Calculated properties

Cs₂CuF₆ (I4/mmm) / HSE06 hybrid DFT / calculated Eg^dir: 2.15 eV
Ra₂OSe (Pmmn) / HSE06 hybrid DFT / calculated Eg^dir: 2.91 eV
SrSb2O6 (P63/mcm) / HSE06 hybrid DFT / calculated Eg^dir: 5.09 eV
Cs₂Li₄Te₃ (I4/mmm) / HSE06 hybrid DFT / calculated Eg^dir: 3.08 eV
Na₃AgS₂ (R-3c) / HSE06 hybrid DFT / calculated Eg^dir: 3.76 eV
BaCdO₂ (Pnma) / HSE06 hybrid DFT / calculated Eg^dir: 2.37 eV
MgV2Se4 (I41/amd) / r2SCAN meta-GGA / calculated Eg^dir: 0.41 eV
LiMnFeF6 (R3) / HSE06 hybrid DFT / calculated Eg^dir: 3.36 eV / D_calc: 3.47 g/cm^3
Gd8O5N4H2 (R-3m) / r2SCAN meta-GGA / calculated Eg^dir: 1.76 eV
P₄Se₅S (Cm) / HSE06 hybrid DFT / calculated Eg^dir: 1.88 eV
BiGaO₃ (R3c) / HSE06 hybrid DFT / calculated Eg^dir: 4.43 eV
Sr₃CdTa₈O₂₄ (P2) / HSE06 hybrid DFT / calculated Eg^dir: 6.04 eV / calculated Eg^SOC: 5.93 eV / D_calc: 7.67 g/cm^3 / formation energy with respect to competing phases: 35 meV atom⁻¹
Li₃LaBi₂ (P-3m1) / HSE06 hybrid DFT / calculated Eg^dir: 1.10 eV
CsC₂N₃ (P1) / HSE06 hybrid DFT / calculated Eg^dir: 3.39 eV
Hg₃ReO₆ (P-1) / r2SCAN+rVV10 / calculated Eg^dir: 1.97 eV
Bi₂Sn₂Te₅ (P-3m1) / HSE06 hybrid DFT / calculated Eg^dir: 0.86 eV / D_calc: 6.83 g/cm^3 / formation energy with respect to competing phases: 3 meV atom⁻¹
RbScS₂ (R-3m) / r2SCAN meta-GGA / calculated Eg^dir: 2.86 eV
BaSrScNbO6 (R3) / HSE06 hybrid DFT / calculated Eg^dir: 4.46 eV / D_calc: 5.65 g/cm^3 / formation energy with respect to competing phases: 12 meV atom⁻¹
CsNa₂AuTe₂ (I4/mmm) / HSE06 hybrid DFT / calculated Eg^dir: 3.05 eV
KTl₂CuO₂ (Pnnm) / HSE06 hybrid DFT / calculated Eg^dir: 1.18 eV
CsLuBiF7 (Imma) / HSE06 hybrid DFT / calculated Eg^dir: 6.48 eV
NaCdCl3 (R-3m) / HSE06+D3 / calculated Eg^dir: 4.72 eV / D_calc: 3.08 g/cm^3 / formation energy with respect to competing phases: 81 meV atom⁻¹
Y₃SbSe₆ (P2₁/m) / HSE06 hybrid DFT / calculated Eg^dir: 2.10 eV
Cr₂TiO₄ (Fd-3m) / r2SCAN+U / calculated Eg^dir: 0.21 eV